Computed values

compound	symmetry	case	method	remark	result	observed
tantalum nitride	No. 194	-	PBEsol	doubtful	mean carrier speed at the Fermi energy 4.418 10⁵ m/s	-
NaCl-type cadmium selenide	-	-	RPBE	-	mean carrier speed at the Fermi energy 3.910 10⁵ m/s; Hill-averaged shear modulus G<sub>H</sub> 25.47 GPa; Hill-averaged Young's modulus 65.94 GPa; energy relative to wurtzite 195.8 meV atom⁻¹	CdSe (P63mc): shear modulus = 15.3 GPa, Young's modulus = 50 GPa
Pt<sub>2</sub>CuIn	No. 123	-1% [100] uniaxial strain	PBE	doubtful	mean carrier speed at the Fermi energy 5.769 10⁵ m/s	-
LiCuF<sub>2</sub>	No. 123	-	PBE	-	mean carrier speed at the Fermi energy 2.027 10⁵ m/s	-
PtCoO<sub>2</sub>	No. 166	+1% [0001] uniaxial strain	PBEsol	-	mean carrier speed at the Fermi energy 6.347 10⁵ m/s; strain energy 1.580 meV atom⁻¹; uniaxial stress σ (positive in tension) 5.461 GPa	-
B2 CoFe	Pm-3m	-	PBEsol	doubtful	mean carrier speed at the Fermi energy 3.403 10⁵ m/s	-
HfMoN<sub>2</sub>	No. 164	-	SCAN	doubtful	mean carrier speed at the Fermi energy 3.570 10⁵ m/s	-
CoZnO<sub>2</sub>	No. 156	(0001) biaxial strain, ε = -1%	PBEsol	not the ground state	mean carrier speed at the Fermi energy 1.331 10⁵ m/s; spin polarization near the Fermi level -53.40 %; max. atomic spin moment m<sub>s</sub> 2.311 μ_B	-
HgTe	P63/mmc	-	PBE	-	mean carrier speed at the Fermi energy 2.533 10⁵ m/s; structural energy difference relative to the P3221 form 84.34 meV atom⁻¹	-
FeCoPtNi	No. 47	+1.6% [001] uniaxial strain	PBE	doubtful	mean carrier speed at the Fermi energy 3.550 10⁵ m/s	-
Ni3Si	Pm-3m	at 10 GPa	WC	-	mean carrier speed at the Fermi energy 1.727 10⁵ m/s	-
Mg	I4/mmm	-	WC	doubtful	mean carrier speed at the Fermi energy 10.42 10⁵ m/s	-
In<sub>2</sub>NP	No. 187	-	rev-vdW-DF2	-	mean carrier speed at the Fermi energy 2.265 10⁵ m/s	-
CoAg<sub>3</sub>	No. 25	-1.5% [100] uniaxial strain	PW91	doubtful	mean carrier speed at the Fermi energy 2.748 10⁵ m/s	-
zirconium nitride	No. 194	+1% [0001] uniaxial strain	r2SCAN	doubtful	mean carrier speed at the Fermi energy 4.628 10⁵ m/s	-
selenium	No. 12	-	PBE+D3(BJ)	-	mean carrier speed at the Fermi energy 5.740 10⁵ m/s	-
HgCu<sub>2</sub>	No. 164	-	PBE	doubtful	mean carrier speed at the Fermi energy 9.842 10⁵ m/s	-
SnCdS<sub>2</sub>	No. 99	at 1.5 gigapascals	PBEsol	-	mean carrier speed at the Fermi energy 4.010 10⁵ m/s	-
Mg3Sb	Pm-3m	-	LDA	doubtful	mean carrier speed at the Fermi energy 8.664 10⁵ m/s	-
niobium diarsenide	No. 139	-	LDA	doubtful	mean carrier speed at the Fermi energy 8.119 10⁵ m/s	-
Ge<sub>3</sub>C	No. 156	-	PBE	doubtful	mean carrier speed at the Fermi energy 4.554 10⁵ m/s	-
FeCoAgPb	F-43m	on the lattice of FeCoCuPb	PBE	-	mean carrier speed at the Fermi energy 3.937 10⁵ m/s; max. atomic spin moment m<sub>s</sub> 2.815 μ_B	-
3R-lithium titanium disulfide	-	-	PBE	-	mean carrier speed at the Fermi energy 3.166 10⁵ m/s; direction-averaged Drude plasma frequency 3.550 eV; intraband plasma frequency ω<sub>p</sub> (E ∥ ab) 4.264 eV; c-axis unscreened plasma energy 1.196 eV; mean ρ<sub>0</sub> × λ over crystal directions 14.09 10⁻¹⁶ Ω m²; in-plane ρλ product 9.802 10⁻¹⁶ Ω m²	-
copper gallium oxide	No. 107	at 4 gigapascals	r2SCAN+D3(BJ)-ATM	-	mean carrier speed at the Fermi energy 3.793 10⁵ m/s	-